{"compound": "chalcopyrite GaAgTe2", "system": "-3% (110) biaxial strain", "method": "PET-OMat-S (machine-learned potential)", "energy relative to the unstrained cell [meV/atom]": 11.80, "mean in-plane stress, positive in tension [GPa]": -1.976}
{"compound": "monoclinic Mg4Ra2Se3S3", "space_group": "C2", "method": "PET-MAD-S 1.6 (machine-learned potential)", "shear modulus (Hill average) [GPa]": 29.03, "Young's modulus (Hill average) [GPa]": 72.92, "highest zone-centre vibration of the computed cell [cm⁻¹]": 318.1, "energy of mixing from RaMg2S3 and RaMg2Se3 in the Immm structure [meV/atom]": 3.435, "Poisson's ratio (Hill average)": 0.256, "longitudinal speed of sound in a polycrystal [km/s]": 4.325}
{"compound": "triclinic Sn2Ge2RuP4", "space_group": "P1", "method": "PBEsol", "mean electron mass [electron masses]": 0.18}
{"compound": "YRhC2", "space_group": "Amm2", "system": "+1% uniaxial strain along [010]", "method": "LDA+SOC", "density of states within about 0.2 eV of the Fermi level [states/eV per atom]": 0.207}
{"compound": "cubic InCuAgSc", "space_group": "F-43m", "system": "+1% (001) biaxial strain", "method": "SG4", "computed band gap [eV]": 0.0}
{"compound": "hexagonal SnSc2", "space_group": "P63/mmc", "method": "PBEsol", "remark": "without LO-TO splitting", "top optical phonon [cm⁻¹]": 242}
{"compound": "Rb2K2OBr2", "space_group": "I4/mmm", "method": "MACE-MPA-0 (machine-learned potential)", "remark": "without LO-TO splitting", "top optical phonon [cm⁻¹]": 276}
{"compound": "orthorhombic Sn5InNi2Sr2", "space_group": "Amm2", "method": "HSEsol", "volume [Å³ per atom]": 24}